According to HSEsol, La3NbO7 (lanthanum niobium oxide) (Pnma) has a calculated smallest direct gap of 4.542 eV. At the r2SCAN meta-GGA level, the Ti-Nb-Co-Ni compound Ti2NbCo6Ni3 (R3m) shows a density of states within about 0.4 eV of the Fermi level of 0.939 states/eV per atom, a shear modulus (Hill average) of 117.5 GPa, a Young's modulus (Hill average) of 302.0 GPa, an elastic constant C11 of 396.9 GPa, an elastic constant C12 of 159.5 GPa and an elastic constant C13 of 139.2 GPa. According to v2-sregTM, Nb4Mo2C3 (niobium molybdenum carbide) (P3m1) has a calculated band gap of 0.00 eV. At the DFT-LDA level, the Cr-Au compound CrAu3 (Pm-3m) (-1% (001) biaxial strain) shows a net magnetic moment of 1.10 μB/atom. At the DFT (PBEsol) level, Sr2FeNbO6 (strontium iron niobium oxide) (I4/m) (remark: not the ground state) shows a volume of 12.4 Å³/atom. According to TPSSh, Mg2SiS4 (P-3m1) has a calculated smallest direct gap of 3.245 eV and a median energy of the optical transitions of 8.047 eV. According to HSEsol, CaRu2BPb2 (P4/mmm) (same cell size and shape as CaRu2BGe2) has a calculated band gap of 0.00 eV. At the DFT (PBEsol) level, the Cu-Al-In compound Cu10AlIn (P-62m) (under biaxial strain of +2% in the (0001) plane, other dimensions fixed) shows a density of states within about 0.4 eV of the Fermi level of 0.294 states/eV per atom, an energy relative to the unstrained cell of 9.455 meV/atom and a mean in-plane stress, positive in tension of 6.215 GPa.